DFT results

Q: What does r²SCAN+D3(BJ)-ATM give for CsVOBr4 (C2) (remark: doubtful)?
A: The harmonic average of the effective mass of holes over crystal directions is 2.991 m0.

Q: What does HSE06 give for ordered Zn0.25Hg0.75S0.5Te0.5 (R3m)?
A: The calculated band-gap energy is 0.0 eV.